Compound & Symmetry & Method & Energy of formation [eV/atom] \\
\hline
Rb2Tl2BrCl5 & I4mm & PBEsol+D3(BJ) & -1.49 \\